{"compound": "GaN", "system": "vacancy–O complex (V(Ga)–O(N)), Cs-symmetric defect, net charge -2", "method": "HSE06 at r2SCAN's lattice", "average distance between the defect O atom and 3 neighboring Ga atoms [Å]": 1.901}
{"compound": "beta-Ga2O3", "space_group": "C2/m, No. 12", "system": "native O interstitial (O(i)), Cs-symmetric defect, net charge -2", "method": "r2SCAN meta-GGA", "O–Ga separation averaged over 3 neighbours of the defect's oxygen atom (80-site supercell, single-k-point sampling) [Å]": 2.033, "total spin magnetic moment [μB]": 0}